DFT results

Compound, Case, Functional, Remark, Result
clean Cu(111) single-crystal surface, "ordered monolayer of the carboxylic acid C12H22O2 (R-COOH → RCOO* + ½ H2, R = undec-10-enyl)", BEEF-vdW on rev-vdW-DF2 geometries, "not checked against measurements; a small difference, which magnifies errors", energy change per molecule added on taking the packing density from 3.64 to 4.55 per nm² (negative if energy is released) -1.0 eV; energy change per molecule added on taking the packing density from 4.55 to 5.21 per nm² (negative if energy is released) -0.1 eV
amorphous HfO2 with 6.7 OH per nm², "inhibitor layer of benzenethiol (bound by PhSH + OH* → C6H5S* + H2O), 1.19 nm² cell", optB88-vdW//r²SCAN+rVV10, r2SCAN+rVV10 missed its lab check on layers' densities and losses; one patch of a glass that a learned potential made; the full layer is unfavourable at 200 °C and 100 Pa, reaction energy per added molecule from 3.3 to 4.2 per nm² 0.25 eV; reaction energy per added molecule from 4.2 to 5 per nm² 1.32 eV
methylated amorphous SiO2 with 2.8 × 10¹⁴ Si-CH3/cm² and 1.4 × 10¹⁴ OH/cm² (SiOCH model), "inhibitor layer of butyl(dimethylamino)dimethylsilane (bound by SiMe2(nBu)(NMe2) + H* → SiC6H15* + C2H7N), cell footprint 1.45 nm²", optB88-vdW//r²SCAN+rVV10, r2SCAN+rVV10 missed its lab check on layers' densities and losses; another form might fill its gaps; one patch of a glass that a learned potential made; the slab may have a lower form, reaction energy per added molecule from 0 to 0.7 per nm² -1.47 eV; reaction energy per added molecule from 0.7 to 1.4 per nm² -0.01 eV
bare TiN(100), "inhibitor layer of acetic acid (bound by AcOH → C2H3O2* + ½ H2), 1.78 nm² cell", rev-vdW-DF2//r²SCAN+rVV10, r2SCAN+rVV10 missed its lab check on layers' densities and losses, reaction energy per added molecule from 3.9 to 4.5 per nm² -2.24 eV; reaction energy per added molecule from 4.5 to 5 per nm² -2.25 eV; reaction energy per added molecule from 5 to 5.6 per nm² -2.24 eV; reaction energy per added molecule from 5.6 to 6.2 per nm² 0.72 eV
clean W(110) single-crystal surface, "ordered monolayer of the carboxylic acid C19H38O2 (R-COOH → RCOO* + ½ H2, R = octadecyl)", r²SCAN+rVV10 on rev-vdW-DF2 geometries, "not checked against measurements; a small difference, which magnifies errors", energy change per molecule added on taking the packing density from 4.04 to 4.72 per nm² (negative if energy is released) -3.8 eV
OH-terminated amorphous Al2O3 (7.2 OH nm⁻²), "inhibitor layer of isopropanol (bound by iPrOH + OH* → C3H7O* + H2O), cell footprint 1.11 nm²", optB88-vdW//r²SCAN+rVV10, r2SCAN+rVV10 missed its lab check on layers' densities and losses; one patch of a glass that a learned potential made; the slab has a lower form, reaction energy per added molecule from 0 to 0.9 per nm² -0.39 eV; reaction energy per added molecule from 0.9 to 1.8 per nm² -0.30 eV; reaction energy per added molecule from 1.8 to 2.7 per nm² -0.36 eV; reaction energy per added molecule from 2.7 to 3.6 per nm² -0.27 eV; reaction energy per added molecule from 3.6 to 4.5 per nm² 0.37 eV
bare TiC(100), "inhibitor layer of butanethiol (bound by BuSH → C4H9S* + H*), 1.21 nm² cell", rev-vdW-DF2//r²SCAN+rVV10, r2SCAN+rVV10 missed its lab check on layers' densities and losses, reaction energy per added molecule from 0 to 0.8 per nm² -1.45 eV; reaction energy per added molecule from 0.8 to 1.6 per nm² -1.39 eV; reaction energy per added molecule from 1.6 to 2.5 per nm² -1.09 eV; reaction energy per added molecule from 2.5 to 3.3 per nm² -0.73 eV
bare Cu2O(111), "ordered monolayer of the thiol C6HF5S (R-SH → RS* + H*, R = pentafluorophenyl, H* on a surface anion)", rev-vdW-DF2, "not checked against measurements; a non-stoichiometric surface may be more stable; a small difference, which magnifies errors; at one density or more, the molecules pull a cation off the surface, and may etch it; at one density or more, includes a rearrangement of the surface", energy change per molecule added on taking the packing density from 2.15 to 3.23 per nm² (negative if energy is released) -1.9 eV
clean (110) facet of Mo, "inhibitor layer of pinacolborane (bound by HBpin → BC6H12O2* + ½ H2), cell footprint 1.54 nm²", rev-vdW-DF2//r²SCAN+rVV10, r2SCAN+rVV10 missed its lab check on layers' densities and losses; its electronic state is in doubt; this form may be reached only by further steps, reaction energy per added molecule from 2.6 to 3.3 per nm² 4.12 eV
clean (0001) facet of Co, "inhibitor layer of butanethiol (bound by BuSH → C4H9S* + ½ H2), cell footprint 1.47 nm²", optB88-vdW//r²SCAN+rVV10, r2SCAN+rVV10 missed its lab check on layers' densities and losses, reaction energy per added molecule from 0 to 0.7 per nm² -1.96 eV; reaction energy per added molecule from 0.7 to 1.4 per nm² -1.95 eV; reaction energy per added molecule from 1.4 to 2 per nm² -2.00 eV; reaction energy per added molecule from 2 to 2.7 per nm² -2.07 eV; reaction energy per added molecule from 2.7 to 3.4 per nm² -1.78 eV; reaction energy per added molecule from 3.4 to 4.1 per nm² -1.92 eV
clean Ru(0001) single-crystal surface, "ordered monolayer of the thiol C11H22S (R-SH → RS* + ½ H2, R = undec-10-enyl)", optB88-vdW on rev-vdW-DF2 geometries, "not checked against measurements; a small difference, which magnifies errors", energy change per molecule added on taking the packing density from 3.97 to 4.54 per nm² (negative if energy is released) -3.4 eV; energy change per molecule added on taking the packing density from 4.54 to 5.29 per nm² (negative if energy is released) -2.6 eV
OH-terminated amorphous TiO2 (4.1 OH nm⁻²), "inhibitor layer of bis(dimethylamino)dimethylsilane (bound by SiMe2(NMe2)2 + H* → SiC4H12N* + C2H7N), cell footprint 1.46 nm²", r²SCAN+rVV10, this method missed its lab check on layers' densities and losses; one patch of a glass that a learned potential made, reaction energy per added molecule from 0 to 0.7 per nm² -1.43 eV; reaction energy per added molecule from 0.7 to 1.4 per nm² -1.45 eV; reaction energy per added molecule from 1.4 to 2 per nm² -1.06 eV; reaction energy per added molecule from 2 to 2.7 per nm² -0.63 eV
β-Si3N4(0001) with surface densities of 6.0 nm⁻² for OH and 6.0 nm⁻² for NH, "ordered monolayer of the silanetriol C12H28O3Si (O-H* + R-Si(OH)3 → O-Si(OH)2R* + H2O, R = dodecyl)", r²SCAN+rVV10 on rev-vdW-DF2 geometries, "not checked against measurements; the silanes aren't cross-linked; a small difference, which magnifies errors", energy change per molecule added on taking the packing density from 2.00 to 4.00 per nm² (negative if energy is released) -0.9 eV
amorphous MoO3 with 4.1 × 10¹⁴ OH/cm² (model of Mo native oxide), "inhibitor layer of trimethoxy(propyl)silane (bound by Si(nPr)(OMe)3 → SiC5H13O2* + CH3O*), cell footprint 1.46 nm²", r²SCAN+rVV10, this method missed its lab check on layers' densities and losses; one patch of a glass that a learned potential made; the reference surface relaxed to a lower form, reaction energy per added molecule from 0 to 0.7 per nm² -1.06 eV
"disordered RuO2 layer on Ru(0001), with 3.8 OH per nm² (a model of ruthenium's native oxide)", "inhibitor layer of aniline (bound by aniline + OH* → C6H6N* + H2O), 1.57 nm² cell", optB88-vdW//r²SCAN+rVV10, r2SCAN+rVV10 missed its lab check on layers' densities and losses; its electronic state is in doubt; one patch of a glass that a learned potential made; sensitive to the site, reaction energy per added molecule from 0 to 0.6 per nm² -0.82 eV; reaction energy per added molecule from 0.6 to 1.3 per nm² -0.93 eV; reaction energy per added molecule from 1.3 to 1.9 per nm² -0.85 eV; reaction energy per added molecule from 1.9 to 2.5 per nm² -0.47 eV; reaction energy per added molecule from 2.5 to 3.2 per nm² -0.81 eV; reaction energy per added molecule from 3.2 to 3.8 per nm² -0.51 eV
OH-terminated amorphous Ta2O5 (4.7 OH nm⁻²), "inhibitor layer of butylphosphonic acid (bound by BuPO3H2 + OH* → PC4H10O3* + H2O), cell footprint 1.27 nm²", HSE06-D3(BJ)//r²SCAN+rVV10, r2SCAN+rVV10 missed its lab check on layers' densities and losses; one patch of a glass that a learned potential made; sensitive to the site; the slab has a lower form, reaction energy per added molecule from 0 to 0.8 per nm² -1.72 eV; reaction energy per added molecule from 0.8 to 1.6 per nm² -1.48 eV; reaction energy per added molecule from 1.6 to 2.4 per nm² -1.43 eV; reaction energy per added molecule from 2.4 to 3.1 per nm² -1.03 eV; reaction energy per added molecule from 3.1 to 3.9 per nm² -1.45 eV; reaction energy per added molecule from 3.9 to 4.7 per nm² -0.86 eV
clean TiSi2(001) with the C54 structure, "inhibitor layer of butylphosphonic acid (bound by BuPO3H2 → PC4H10O3* + H*), cell footprint 1.57 nm²", RPBE//r²SCAN+rVV10, r2SCAN+rVV10 missed its lab check on layers' densities and losses; sensitive to the site; the slab has a lower form, reaction energy per added molecule from 0 to 0.6 per nm² -1.73 eV; reaction energy per added molecule from 0.6 to 1.3 per nm² -1.54 eV; reaction energy per added molecule from 1.3 to 1.9 per nm² -1.39 eV; reaction energy per added molecule from 1.9 to 2.6 per nm² -1.00 eV; reaction energy per added molecule from 2.6 to 3.2 per nm² -1.87 eV; reaction energy per added molecule from 3.2 to 3.8 per nm² 0.35 eV
amorphous WO3 with 4.1 OH per nm² (a model of tungsten's native oxide), "inhibitor layer of 3-hexyne (bound by hexyne + H* → C6H11*), 1.46 nm² cell", r²SCAN+rVV10, this method missed its lab check on layers' densities and losses; one patch of a glass that a learned potential made, reaction energy per added molecule from 0 to 0.7 per nm² -1.87 eV; reaction energy per added molecule from 0.7 to 1.4 per nm² -1.86 eV; reaction energy per added molecule from 1.4 to 2 per nm² -1.68 eV; reaction energy per added molecule from 2 to 2.7 per nm² -1.39 eV; reaction energy per added molecule from 2.7 to 3.4 per nm² -0.67 eV